Computed values

formula	space group	system	method	remark	result
CaGa$_{3}$Al$_{4}$	P4/mmm, #123	-	HSE12	without LO-TO splitting	top zone-centre optical mode 325 1/cm
K$_{3}$F$_{2}$Br	Immm, #71	+1.5% uniaxial strain along [100]	SevenNet-0 (machine-learned potential)	-	lowest zone-center optical phonon frequency (negative if imaginary) 47.93 1/cm
BaPbSe2	P63/mmc	-	hybrid DFT (HSE06)	-	heat of formation -1.4 eV/atom
NiPtAl$_{2}$	I$\bar{4}$m2, #119	-	DFT-PBEsol	-	cell volume per atom 13 A^3/atom
Au$_{3}$B$_{2}$	R$\bar{3}$c, #167	on the lattice of Pt3B2	PBEsol+SOC	-	D(E) averaged from about 0.2 eV below to about 0.2 eV above E$_{F}$ 0.346 states/eV per atom
MgZn2SSe2	P3m1	on the lattice of MgCd2SSe2	hybrid DFT (HSE06)	-	calculated E$_{gap}$ 1.5 eV
Pb6S3Se2Te	C2/m	-	DFT-PBEsol	-	G$_{VRH}$ 30.12 GPa; VRH Young's modulus 76.29 GPa; Voigt-Reuss-Hill Poisson ratio ν$_{VRH}$ 0.266; longitudinal acoustic velocity (polycrystalline average) 3.420 km s⁻¹; polycrystalline shear wave velocity 1.930 km s⁻¹
CsRb$_{2}$TlCl$_{6}$	R3, #146	-	DFT-PBEsol	-	static dielectric constant ε$_{0}$ 6